First-principles data

the reaction Hf(HN(CH3)2)(N(CH3)2)Cp(NH)* → Hf(N(CH3)2)Cp(NH)* + HN(CH3)2* on Hf/N-terminated HfN(100) by harmonic transition-state theory on rev-vdW-DF2 (remark: this method missed its lab check on barriers) -> base-10 logarithm of the forward reaction rate constant in s⁻¹ at 200 °C 12.4, base-10 logarithm of the forward reaction rate constant in s⁻¹ at 300 °C 12.6, base-10 logarithm of the forward reaction rate constant in s⁻¹ at 400 °C 12.7, log10 of the site-normalized backward rate constant in s⁻¹ at unit coverages, 300 °C 1.3
the reaction HCOOH* → CHOH* + O* on Ru(0001) precovered with 1.3 hfac per nm², 1.59 nm² cell, hfac: hexafluoroacetylacetonate by harmonic transition-state theory on optB88-vdW//rev-vdW-DF2 (remark: the same calculation in rev-vdW-DF2 missed its lab check on clean surfaces' barriers; an adsorbed state may be short-lived) -> base-10 logarithm of the forward reaction rate constant in s⁻¹ at 200 °C 2.3, base-10 logarithm of the forward reaction rate constant in s⁻¹ at 300 °C 4.0, base-10 logarithm of the forward reaction rate constant in s⁻¹ at 400 °C 5.2
surface dissociation step CH$_3$C(C)NH$_2$* + * → CH$_2$C(C)NH$_2$* + H* on Co/Si-terminated CoSi$_2$(110) by harmonic transition-state theory on optB88-vdW//rev-vdW-DF2 (remark: the same calculation in rev-vdW-DF2 missed its lab check on barriers; the barrier may be too low, as DFT didn't follow the whole path) -> base-10 logarithm of the forward reaction rate constant in s⁻¹ at 200 °C -0.2, base-10 logarithm of the forward reaction rate constant in s⁻¹ at 300 °C 1.8, base-10 logarithm of the forward reaction rate constant in s⁻¹ at 400 °C 3.1, log10 of the site-normalized backward rate constant in s⁻¹ at unit coverages, 300 °C 7.9
dissociation of adsorbed AlCl₃ into AlCl₂* and Cl* on the Al/Ni-terminated (110) surface of NiAl at a Cp precoverage of 3.7 nm⁻², A = 1.64 nm² by harmonic transition-state theory on r²SCAN+rVV10//rev-vdW-DF2 (remark: the same calculation in rev-vdW-DF2 missed its lab check on clean surfaces' barriers; an adsorbed state may be short-lived; the saddle has no imaginary mode on a rigid slab; may be too fast, as any rise to the separated fragments isn't counted) -> base-10 logarithm of the forward reaction rate constant in s⁻¹ at 200 °C 0.6, base-10 logarithm of the forward reaction rate constant in s⁻¹ at 300 °C 2.5, base-10 logarithm of the forward reaction rate constant in s⁻¹ at 400 °C 3.9
*CH$_2$NH → *CH$_2$N + *H on Ni$_2$Al$_3$(10$\bar{1}$1) (Al-terminated) by harmonic transition-state theory on rev-vdW-DF2 (remark: this method missed its lab check on barriers; the surface itself rearranges) -> base-10 logarithm of the forward reaction rate constant in s⁻¹ at 200 °C -1.9, base-10 logarithm of the forward reaction rate constant in s⁻¹ at 300 °C 0.8, base-10 logarithm of the forward reaction rate constant in s⁻¹ at 400 °C 2.7, log10 of the site-normalized backward rate constant in s⁻¹ at unit coverages, 300 °C -1.3, log10 of the fraction of gas-phase collisions with the surface that lead to reaction at 300 °C 0.0
reaction Ni(iPr-amd)2* → Ni(iPr-amd)* + iPr-amd* on Ni/Si-terminated NiSi(111) precovered with 3.9 I per nm², 1.54 nm² cell, iPr-amd: N,N'-diisopropylacetamidinate by harmonic transition-state theory on r²SCAN+rVV10//rev-vdW-DF2 (remark: the same calculation in rev-vdW-DF2 missed its lab check on clean surfaces' barriers; the surface itself rearranges; the layer rearranges into a higher form than its reference, and a lower one may exist; close to its periodic image, so may depend on the cell's size; the path may rise further; a lower path may have been missed; getting through the layer probably has a higher barrier; only an estimate, as no saddle converged; may be too fast, as any rise to the separated fragments isn't counted) -> base-10 logarithm of the forward reaction rate constant in s⁻¹ at 200 °C 2.2, base-10 logarithm of the forward reaction rate constant in s⁻¹ at 300 °C 3.0, base-10 logarithm of the forward reaction rate constant in s⁻¹ at 400 °C 3.6, log₁₀ of the reaction probability per gas-surface collision at 300 °C, without blocking by the layer -3.1
the reaction H2* → 2 H* on Ir(111) precovered with 5.8 N per nm², 1.03 nm² cell by harmonic transition-state theory on RPBE//rev-vdW-DF2 (remark: a stray imaginary mode, so a lower structure may lie near; the saddle is mainly another motion than the bond's breaking) -> base-10 logarithm of the forward reaction rate constant in s⁻¹ at 200 °C 10.3, base-10 logarithm of the forward reaction rate constant in s⁻¹ at 300 °C 10.5, base-10 logarithm of the forward reaction rate constant in s⁻¹ at 400 °C 10.6
dissociation of adsorbed N$_2$O into adsorbed N$_2$ and O on PF$_3$-precovered Rh(111) (3.0 PF$_3$ per nm²), slab cell with a surface area of 1.01 nm² by harmonic transition-state theory on optB88-vdW//rev-vdW-DF2 (remark: the same calculation in rev-vdW-DF2 missed its lab check on clean surfaces' barriers) -> base-10 logarithm of the forward reaction rate constant in s⁻¹ at 200 °C 12.1, base-10 logarithm of the forward reaction rate constant in s⁻¹ at 300 °C 12.1, base-10 logarithm of the forward reaction rate constant in s⁻¹ at 400 °C 12.1, log10 of the site-normalized backward rate constant in s⁻¹ at unit coverages, 300 °C -11.0, log₁₀ of the reaction probability per gas-surface collision at 300 °C, without blocking by the layer 0.0
the reaction cyclo[CCCHCHCH]* → CCHCHCHC* on Mo(110) precovered with 10.7 O per nm², 1.12 nm² cell by harmonic transition-state theory on optB88-vdW//rev-vdW-DF2 (remark: the same calculation in rev-vdW-DF2 missed its lab check on clean surfaces' barriers; the layer has a lower arrangement that the search missed) -> base-10 logarithm of the forward reaction rate constant in s⁻¹ at 200 °C 5.9, base-10 logarithm of the forward reaction rate constant in s⁻¹ at 300 °C 7.1, base-10 logarithm of the forward reaction rate constant in s⁻¹ at 400 °C 8.0
decomposition Si(CH$_3$)$_3$* → Si(CH$_3$)$_2$* + CH$_3$* on CuAl(001) in its η2 phase (Al/Cu-terminated, axes b < c < a) by harmonic transition-state theory on rev-vdW-DF2 (remark: this method missed its lab check on barriers) -> base-10 logarithm of the forward reaction rate constant in s⁻¹ at 200 °C 3.7, base-10 logarithm of the forward reaction rate constant in s⁻¹ at 300 °C 5.3, base-10 logarithm of the forward reaction rate constant in s⁻¹ at 400 °C 6.4, log10 of the site-normalized backward rate constant in s⁻¹ at unit coverages, 300 °C 4.2
reaction of adsorbed TiCl$_4$ with adsorbed SiI$_3$ to adsorbed TiCl$_3$ and adsorbed SiClI$_3$ on Si-terminated C49-TiSi$_2$(021) (axes a < c < b) by harmonic transition-state theory on rev-vdW-DF2 (remark: this method missed its lab check on barriers; the surface itself rearranges; an adsorbate has partly split; close to its periodic image, so may depend on the cell's size; DFT didn't follow the whole path) -> log₁₀(k$_1$/s⁻¹), forward step, per site with θ = 1 for each adsorbed reactant, T = 200 °C 7.3, log₁₀(k$_1$/s⁻¹), forward step, per site with θ = 1 for each adsorbed reactant, T = 300 °C 8.1, log₁₀(k$_1$/s⁻¹), forward step, per site with θ = 1 for each adsorbed reactant, T = 400 °C 8.8
the reaction MoI4* → MoI3* + I* on Si-terminated tetragonal MoSi2(112) precovered with 16.9 Si per nm², 1.24 nm² cell by harmonic transition-state theory on optB88-vdW//rev-vdW-DF2 (remark: the same calculation in rev-vdW-DF2 missed its lab check on clean surfaces' barriers; the surface itself rearranges; the layer rearranges into a lower form than its reference; the layer has a lower arrangement that the search missed; counts from the reactant's rearranged layer; may be too fast, as any rise to the separated fragments isn't counted) -> base-10 logarithm of the forward reaction rate constant in s⁻¹ at 200 °C 10.3, base-10 logarithm of the forward reaction rate constant in s⁻¹ at 300 °C 10.7, base-10 logarithm of the forward reaction rate constant in s⁻¹ at 400 °C 11.0
the reaction Al(CH3CH(CH2)CH3)3F* + ZrF3* → Al(CH3CH(CH2)CH3)2F* + Zr(CH3CH(CH2)CH3)F3* on Al-terminated D023-ZrAl3(110) by harmonic transition-state theory on rev-vdW-DF2 (remark: this method missed its lab check on barriers; the barrier may be too low, as DFT didn't follow the whole path) -> log₁₀(k$_1$/s⁻¹), forward step, per site with θ = 1 for each adsorbed reactant, T = 200 °C 7.6, log₁₀(k$_1$/s⁻¹), forward step, per site with θ = 1 for each adsorbed reactant, T = 300 °C 8.2, log₁₀(k$_1$/s⁻¹), forward step, per site with θ = 1 for each adsorbed reactant, T = 400 °C 8.6, log10 of the site-normalized backward rate constant in s⁻¹ at unit coverages, 300 °C 2.1